Simulation summary

| Formula | System | Method | Remark | Result |
|---|---|---|---|---|
| a-In-Ga-O (cation ratio In:Ga = 2:1) | O atom (bonded to 3 In at 2.07 to 2.11 Å), defect-free, quenched sample 6 | HSE06 on r2SCAN geometries | such values missed their lab check; a learned potential made the glass | ¹⁷O QCC (C_Q) 2.95 MHz |
| a-In–Ga–Zn–O with cation ratio In:Ga:Zn = 1:3:2 | O atom (bonded to 2 Ga and 1 Zn; 2.93 Å from the defect) at interstitial H (charge +1; as a hydroxyl; nearest metals Ga at 2.4 Å, In at 2.6 Å, Ga at 2.7 Å, Zn at 2.9 Å and Ga at 3.2 Å) | LAK on r2SCAN geometries | such values missed their lab check; a learned potential made the glass | ¹⁷O QCC (C_Q) -4.31 MHz |
| a-In-Ga-O (cation ratio In:Ga = 3:1) | O atom (bonded to 1 In and 2 Ga at 1.81 to 2.20 Å), defect-free, quenched sample 5 | DFT (r2SCAN) | such values missed their lab check; a learned potential made the glass | ¹⁷O QCC (C_Q) 5.48 MHz; electric field gradient asymmetry parameter 0.62 |
| a-In–Ga–Zn–O with cation ratio In:Ga:Zn = 2:3:1 | O atom (bonded to 1 In, 1 Ga and 1 Zn; 3.14 Å from the defect) at interstitial H (charge -1; as H on metal; nearest metals Ga at 1.5 Å, Ga at 2.4 Å, Ga at 2.8 Å, Ga at 3.1 Å and Ga at 3.3 Å) | HSE06 on r2SCAN geometries | such values missed their lab check; a learned potential made the glass; usually not the lowest form at this charge; includes a lasting rearrangement of the glass; the sign means little, as η is near 1 | ¹⁷O QCC (C_Q) 3.49 MHz |
| a-In-Zn-O (cation ratio In:Zn = 1:3) | O atom (bonded to 1 In and 3 Zn; 2.90 Å from the defect) at an O vacancy (charge 0; the missing O was bonded to 2 In and 1 Zn; nearest metals Zn at 1.2 Å, In at 1.9 Å, In at 2.1 Å, Zn at 3.2 Å and Zn at 3.4 Å) | DFT (r2SCAN) | such values missed their lab check; a learned potential made the glass; the sign means little, as η is near 1 | ¹⁷O QCC (C_Q) -1.16 MHz; electric field gradient asymmetry parameter 0.91 |
| amorphous In-Ga-Zn oxide (In:Ga:Zn = 1:4:1) | O atom (bonded to 1 In, 1 Ga and 1 Zn; 3.25 Å from the defect) at an O vacancy (charge 0; the missing O was bonded to 1 In, 1 Ga and 2 Zn; nearest metals Zn at 1.7 Å, In at 1.7 Å, Zn at 1.8 Å, Ga at 2.4 Å and Ga at 3.6 Å) | DFT (r2SCAN) | such values missed their lab check; a learned potential made the glass | ¹⁷O QCC (C_Q) 4.61 MHz; electric field gradient asymmetry parameter 0.15 |
| InGaZnO4 in the amorphous phase | O atom (bonded to 1 Ga and 3 Zn; 3.75 Å from the defect) at an O vacancy with one H 2.7 Å away (charge -1; as H on metal; the missing O was bonded to 1 In and 3 Zn; the metals nearest to the vacant site are In at 1.4 Å, Zn at 2.2 Å, Zn at 2.4 Å, Zn at 3.0 Å and In at 3.2 Å) | LAK on r2SCAN geometries | such values missed their lab check; a learned potential made the glass; metals trap two of the electrons, and in HSE06 such forms are almost never as stable as charge +1; includes a lasting rearrangement of the glass; the sign means little, as η is near 1 | ¹⁷O QCC (C_Q) 3.40 MHz |
| a-Ga-Zn-O (cation ratio Ga:Zn = 2:1) | O atom (bonded to 1 Ga and 2 Zn at 1.85 to 2.02 Å), defect-free, quenched sample 5 | HSE06 on r2SCAN geometries | such values missed their lab check; a learned potential made the glass | ¹⁷O QCC (C_Q) 6.57 MHz |
| a-Ga-Zn-O (cation ratio Ga:Zn = 5:1) | O atom (bonded to 3 Ga; 3.68 Å from the defect) at an O vacancy with two H 2.7 and 4.2 Å away (charge +2; as one H on metal and a hydroxyl; the missing O was bonded to 3 Ga; the metals nearest to the vacant site are Ga at 2.0 Å, Ga at 2.1 Å, Ga at 2.4 Å, Ga at 2.8 Å and Ga at 3.4 Å) | LAK on r2SCAN geometries | such values missed their lab check; a learned potential made the glass | ¹⁷O QCC (C_Q) 4.43 MHz |
| a-Ga-Zn-O (cation ratio Ga:Zn = 1:2) | O atom (bonded to 4 Zn; 3.43 Å from the defect) at interstitial H (charge +1; as a hydroxyl; nearest metals Ga at 2.5 Å, Zn at 2.6 Å, Zn at 2.7 Å, Ga at 2.8 Å and Zn at 3.0 Å) | LAK on r2SCAN geometries | such values missed their lab check; a learned potential made the glass; includes a lasting rearrangement of the glass | ¹⁷O QCC (C_Q) -1.14 MHz |
| a-In–Ga–Zn–O with cation ratio In:Ga:Zn = 1:1:4 | O atom (bonded to 1 In and 3 Zn; 3.07 Å from the defect) at an O vacancy (charge 0; the missing O was bonded to 4 Zn; nearest metals Zn at 1.6 Å, Zn at 1.9 Å, Zn at 1.9 Å, Zn at 3.0 Å and In at 3.6 Å) | DFT (r2SCAN) | such values missed their lab check; a learned potential made the glass | ¹⁷O QCC (C_Q) -1.65 MHz; electric field gradient asymmetry parameter 0.62 |
| a-In–Ga–Zn–O with cation ratio In:Ga:Zn = 1:2:1 | O atom (bonded to 3 Ga at 1.83 to 1.91 Å), defect-free, quenched sample 7 | HSE06 on r2SCAN geometries | such values missed their lab check; a learned potential made the glass | ¹⁷O QCC (C_Q) 5.93 MHz |
| a-In–Ga–Zn–O with cation ratio In:Ga:Zn = 2:1:2 | O atom (bonded to 2 In and 1 Zn at 1.92 to 2.13 Å), defect-free, quenched sample 6 | HSE06 on r2SCAN geometries | such values missed their lab check; a learned potential made the glass | ¹⁷O QCC (C_Q) 3.07 MHz |
| a-In-Ga-O (cation ratio In:Ga = 1:5) | O atom (bonded to 1 In and 3 Ga; 2.83 Å from the defect) at an O vacancy holding two H (charge +2; as one H on metal and a hydroxyl; the missing O was bonded to 3 Ga; nearest metals Ga at 1.9 Å, Ga at 2.2 Å, Ga at 2.3 Å, In at 3.5 Å and Ga at 3.7 Å) | DFT (r2SCAN) | such values missed their lab check; a learned potential made the glass; the sign means little, as η is near 1 | ¹⁷O QCC (C_Q) -2.56 MHz; electric field gradient asymmetry parameter 0.98 |
| a-In-Zn-O (cation ratio In:Zn = 5:1) | O atom (bonded to 3 In at 2.07 to 2.08 Å), defect-free, quenched sample 6 | HSE06 on r2SCAN geometries | such values missed their lab check; a learned potential made the glass | ¹⁷O QCC (C_Q) 5.88 MHz |
| a-In-Zn-O (cation ratio In:Zn = 1:1) | O atom (bonded to 3 In and 1 Zn; 3.84 Å from the defect) at interstitial H (charge -1; as a hydroxyl; nearest metals Zn at 2.5 Å, Zn at 2.5 Å, In at 2.6 Å, In at 2.9 Å and In at 3.1 Å) | LAK on r2SCAN geometries | such values missed their lab check; a learned potential made the glass; it may ionize in a larger cell; metals trap two of the electrons, and in HSE06 such forms are almost never as stable as charge +1; includes a lasting rearrangement of the glass; the sign means little, as η is near 1 | ¹⁷O QCC (C_Q) 1.91 MHz |
| amorphous Ga2O3 | O atom (bonded to 3 Ga; 2.76 Å from the defect) at an O vacancy holding one H (charge +1; as H on metal; the missing O was bonded to 3 Ga; nearest metals Ga at 1.7 Å, Ga at 2.1 Å, Ga at 2.3 Å, Ga at 3.3 Å and Ga at 3.3 Å) | HSE06 on r2SCAN geometries | such values missed their lab check; a learned potential made the glass | ¹⁷O QCC (C_Q) 5.66 MHz |
| a-In–Ga–Zn–O with cation ratio In:Ga:Zn = 3:2:1 | O atom (bonded to 2 In and 1 Zn; 2.42 Å from the defect) at an O vacancy holding one H (charge +1; as H on metal; the missing O was bonded to 1 Ga and 3 Zn; nearest metals Ga at 1.8 Å, Zn at 2.1 Å, Zn at 2.4 Å, Zn at 2.5 Å and In at 3.2 Å) | HSE06 on r2SCAN geometries | such values missed their lab check; a learned potential made the glass | ¹⁷O QCC (C_Q) 4.82 MHz |
| In2O3 in the amorphous phase | O atom (bonded to 4 In at 2.14 to 2.27 Å), defect-free, quenched sample 6 | DFT (r2SCAN) | such values missed their lab check; a learned potential made the glass | ¹⁷O QCC (C_Q) -1.41 MHz; electric field gradient asymmetry parameter 0.53 |
| a-In-Zn-O (cation ratio In:Zn = 1:2) | O atom (bonded to 1 In and 3 Zn; 2.64 Å from the defect) at an O vacancy with one H 2.9 Å away (charge -1; as H on metal; the missing O was bonded to 1 In and 3 Zn; the metals nearest to the vacant site are Zn at 1.5 Å, Zn at 1.6 Å, Zn at 1.9 Å, In at 2.7 Å and In at 2.9 Å) | LAK on r2SCAN geometries | such values missed their lab check; a learned potential made the glass; metals trap two of the electrons, and in HSE06 such forms are almost never as stable as charge +1 | ¹⁷O QCC (C_Q) 2.99 MHz |
| amorphous In-Zn oxide (In:Zn = 2:1) | O atom (bonded to 2 In and 1 Zn; 2.89 Å from the defect) at an O vacancy holding two H (charge +2; as one H on metal and a hydroxyl; the missing O was bonded to 4 In; nearest metals In at 1.9 Å, In at 2.4 Å, In at 2.5 Å, In at 2.9 Å and Zn at 3.5 Å) | LAK on r2SCAN geometries | such values missed their lab check; a learned potential made the glass | ¹⁷O QCC (C_Q) 4.18 MHz |
| a-In–Ga–Zn–O with cation ratio In:Ga:Zn = 5:1:6 | O atom (bonded to 3 In and 1 Zn; 2.44 Å from the defect) at an O vacancy (charge 0; the missing O was bonded to 3 In and 1 Zn; nearest metals Zn at 1.6 Å, In at 2.1 Å, In at 2.3 Å, In at 2.8 Å and In at 2.9 Å) | LAK on r2SCAN geometries | such values missed their lab check; a learned potential made the glass | ¹⁷O QCC (C_Q) 2.40 MHz |
| a-In–Ga–Zn–O with cation ratio In:Ga:Zn = 1:3:6 | O atom (bonded to 1 Ga and 3 Zn at 1.86 to 2.04 Å), defect-free, quenched sample 5 | DFT (r2SCAN) | such values missed their lab check; a learned potential made the glass | ¹⁷O QCC (C_Q) -1.17 MHz; electric field gradient asymmetry parameter 0.48 |
| a-In–Ga–Zn–O with cation ratio In:Ga:Zn = 1:1:2 | O atom (bonded to 1 In, 1 Ga and 1 Zn; 3.40 Å from the defect) at an O vacancy (charge +2; the missing O was bonded to 2 In, 1 Ga and 1 Zn; nearest metals In at 2.3 Å, Zn at 2.5 Å, Ga at 2.8 Å, In at 2.8 Å and Ga at 3.0 Å) | LAK on r2SCAN geometries | such values missed their lab check; a learned potential made the glass | ¹⁷O QCC (C_Q) 5.39 MHz |